Calculations on ordered Ge1.5Si1.5N4 (space group Pm) with PBEsol yield a lattice constant a of 7.822 Å, a b-axis length of 2.996 Å and a c lattice constant of 7.847 Å.